First-principles data

cubic ScHf$_6$N$_8$ (100) surface [Fm$\bar{3}$m, no. 225] | the study of adsorption in HSE06+D4 (starting from r²SCAN's structures) | E$_{ads}$ of CO (HSE06+D4): -1.66 eV
zinc-blende InP [F-43m], (110) surface | the study of adsorption in HSE06+D4 (starting from r²SCAN's structures) | E$_{ads}$ of CO (HSE06+D4): -0.35 eV
hexagonal molybdenum digermanide (0001) surface [P6$_2$22, no. 180] | the study of adsorption in HSE06+D4 (starting from r²SCAN's structures) | E$_{ads}$ of CO (HSE06+D4): -2.27 eV
cubic Sn$_6$SiO$_8$ (110) surface [F$\bar{4}$3m, no. 216] | the study of adsorption in HSE06+D4 (starting from r²SCAN's structures) | E$_{ads}$ of CO (HSE06+D4): -0.20 eV
orthorhombic TiNb$_4$Mo$_3$ (001) surface [Pmmm, no. 47] | the study of adsorption in HSE06+D4 (starting from r²SCAN's structures) | E$_{ads}$ of CO (HSE06+D4): -3.72 eV
monoclinic YInTe$_3$ (100) surface [C2/m, no. 12], slab: large | the study of adsorption in HSE06+D4 (starting from r²SCAN+rVV10's structures) | E$_{ads}$ of CO (HSE06+D4): -0.65 eV
monoclinic Cd$_2$Si$_2$AsP$_3$ (30$\bar{1}$) surface [C2, no. 5], slab: large | the study of adsorption in HSE06+D4 (starting from r²SCAN's structures) | E$_{ads}$ of CO (HSE06+D4): -0.47 eV
triclinic RuMo$_2$Se$_4$ (001) surface [P$\bar{1}$, no. 2], slab: large | the study of adsorption in HSE06+D4 (starting from r²SCAN+rVV10's structures) | E$_{ads}$ of CO (HSE06+D4): -1.71 eV
triclinic BiZn$_2$VO$_6$ (102) surface [P$\bar{1}$, no. 2] | the study of adsorption in HSE06+D4 (starting from r²SCAN's structures) | E$_{ads}$ of CO (HSE06+D4): -0.40 eV
TlGaTe2 [I4/mcm], (110) surface | the study of adsorption in HSE06+D4 (starting from r²SCAN+rVV10's structures) | E$_{ads}$ of CO (HSE06+D4): -0.23 eV
rhombohedral cesium hexafluorouranate(V) [R$\bar{3}$, no. 148], (11$\bar{2}$0) facet | the study of adsorption in HSE06+D4 (starting from r²SCAN+rVV10's structures) | E$_{ads}$ of CO (HSE06+D4): -0.18 eV
ζ-niobium pentoxide (111) surface | the study of adsorption in HSE06+D4 (starting from r²SCAN's structures) | E$_{ads}$ of CO (HSE06+D4): -0.45 eV
PdH6C4O4 [P21/m], (001) surface | the study of adsorption in HSE06+D4 (starting from r²SCAN+rVV10's structures) | E$_{ads}$ of CO (HSE06+D4): -0.17 eV
rhombohedral Sc$_6$MoO$_{12}$ (0001) surface [R$\bar{3}$, no. 148] | the study of adsorption in HSE06+D4 (starting from r²SCAN's structures) | E$_{ads}$ of CO (HSE06+D4): -0.38 eV | E$_{ads}$ of H$_2$O (HSE06+D4): -0.87 eV | HSE06+D4 adsorption energy difference (CO minus H$_2$O): 0.49 eV
cubic MgZn$_3$S$_4$ (100) surface [P$\bar{4}$3m, no. 215] | the study of adsorption in HSE06+D4 (starting from r²SCAN's structures) | E$_{ads}$ of CO (HSE06+D4): -0.29 eV
monoclinic TlAuBr$_4$ (111) surface [C2/c, no. 15] | the study of adsorption in HSE06+D4 (starting from r²SCAN+rVV10's structures) | E$_{ads}$ of CO (HSE06+D4): -0.21 eV
orthorhombic Bi$_4$Se$_3$S$_3$ (010) surface [Pmc2$_1$, no. 26] | the study of adsorption in HSE06+D4 (starting from r²SCAN+rVV10's structures) | E$_{ads}$ of CO (HSE06+D4): -0.19 eV
orthorhombic Sr$_5$Rh$_{14}$B$_{10}$ (010) surface [Fmmm, no. 69] | the study of adsorption in HSE06+D4 (starting from r²SCAN's structures) | E$_{ads}$ of CO (HSE06+D4): -3.059 eV
orthorhombic germanium diselenide (110) surface [Fdd2, no. 43] | the study of adsorption in HSE06+D4 (starting from r²SCAN's structures) | E$_{ads}$ of CO (HSE06+D4): -0.17 eV
trigonal InSiS$_3$ (0001) surface [P$\bar{3}$1m, no. 162] | the study of adsorption in HSE06+D4 (starting from r²SCAN+rVV10's structures) | E$_{ads}$ of CO (HSE06+D4): -0.11 eV
tetragonal Ba$_4$BiAsO (110) surface [I4mm, no. 107] | the study of adsorption in HSE06+D4 (starting from r²SCAN+rVV10's structures) | E$_{ads}$ of CO (HSE06+D4): -1.31 eV
half-Heusler LiMgP (110) surface [F$\bar{4}$3m, no. 216] | the study of adsorption in HSE06+D4 (starting from r²SCAN+rVV10's structures) | E$_{ads}$ of CO (HSE06+D4): -0.56 eV
tetradymite-type Sb2Te2Se [R-3m], (11-20) surface, slab: large | the study of adsorption in HSE06+D4 (starting from r²SCAN+rVV10's structures) | E$_{ads}$ of CO (HSE06+D4): -0.19 eV
tetragonal tetrasulfur dinitride (100) surface [P4$_2$nm, no. 102] | the study of adsorption in HSE06+D4 (starting from r²SCAN+rVV10's structures) | E$_{ads}$ of CO (HSE06+D4): -0.13 eV
orthorhombic BiScS$_3$ (001) surface [Pnma, no. 62], slab: large | the study of adsorption in HSE06+D4 (starting from r²SCAN+rVV10's structures) | E$_{ads}$ of CO (HSE06+D4): -0.26 eV
tetragonal NaGdO$_2$ (001) surface [I4$_1$/amd, no. 141], slab: large | the study of adsorption in HSE06+D4 (starting from r²SCAN's structures) | E$_{ads}$ of CO (HSE06+D4): -1.05 eV
monoclinic BaGa$_2$As$_2$ (121) surface [P2$_1$/c, no. 14] | the study of adsorption in HSE06+D4 (starting from r²SCAN's structures) | E$_{ads}$ of CO (HSE06+D4): -0.36 eV
trigonal Li$_3$NdP$_2$ (01$\bar{1}$1) surface [P$\bar{3}$m1, no. 164], slab: large | the study of adsorption in HSE06+D4 (starting from r²SCAN's structures) | E$_{ads}$ of CO (HSE06+D4): -0.49 eV
beta-aluminum titanate (110) surface, slab: large | the study of adsorption in HSE06+D4 (starting from r²SCAN's structures) | E$_{ads}$ of CO (HSE06+D4): -0.62 eV
monoclinic AgGe$_3$Te$_4$ (10$\bar{1}$) surface [Pm, no. 6] | the study of adsorption in HSE06+D4 (starting from r²SCAN+rVV10's structures) (remark: on one of two sides that nearly tie) | E$_{ads}$ of CO (HSE06+D4): -0.11 eV
Sr2Sn [Pnma], (100) surface, slab: large | the study of adsorption in HSE06+D4 (starting from r²SCAN's structures) | E$_{ads}$ of CO (HSE06+D4): -0.56 eV
spiroffite-type Co$_2$Te$_3$O$_8$ (111) surface | the study of adsorption in HSE06+D4 (starting from r²SCAN's structures) | E$_{ads}$ of CO (HSE06+D4): -0.68 eV | E$_{ads}$ of H$_2$O (HSE06+D4): -0.92 eV | HSE06+D4 adsorption energy difference (CO minus H$_2$O): 0.24 eV